Computed values

Lu2Ga2P2SbAs [P2] (on the lattice of In2Ga2P2SbAs) was studied in PET-OMAD-S (machine-learned potential) (remark: without LO-TO splitting), where its highest zone-center phonon frequency equals 341 cm-1.

ZrTaW₂Si₂ [Fmm2] was studied in GGA-PBEsol, where its longitudinal speed of sound in a polycrystal equals 5.540 km/s, its transverse speed of sound in a polycrystal equals 3.047 km/s and its elastic Debye temperature equals 404.9 K.

MnAgZnIn [P4mm] (-1.5% uniaxial strain parallel to [110]) was studied in HSE (remark: doubtful: it relaxed to a cell whose proportions differ from the given one's by over 8%), where its lowest optical phonon at the zone centre (negative if imaginary) equals 66.59 cm⁻¹.

Within HSE, Sn₂GeSi [P-4m2] (ε_biax = -1.5% in the (001) plane) is found to have a calculated smallest direct gap of 0.708 eV.

RbVCl₃ [P6₃/mmc] was studied in GGA-PBEsol (remark: not the ground state), where its net magnetic moment equals 0.5 μB/atom.

Within AM05, Mo₃Mn [Cmmm] is found to have a net magnetic moment of 0.4 μB/atom.

MgGaTlSe2Te2 [C2] was studied in PET-MAD-S 1.6 (machine-learned potential), where its formation energy equals -0.6 eV/atom.

Within GGA-PBEsol, Mn₆InGaC₂ [Fm-3m] is found to have a bulk modulus of 230 GPa.

Cs₂SbOF₅ [I4mm] (lattice fixed to that of Cs₂BiOF₅) was studied in evGW0@r2SCAN, where its calculated band gap equals 7.2 eV.

Pb₂Sn₂SeTe₃ [R3m] was studied in HSE, where its calculated smallest direct gap equals 0.668 eV.

BiCuO4 [Cmmm] (+1% biaxial strain in the (001) plane) was studied in WC, where its calculated band gap equals 0.0 eV.

AlNbO₄ [F-43m] was studied in HSE, where its bulk modulus equals 103 GPa.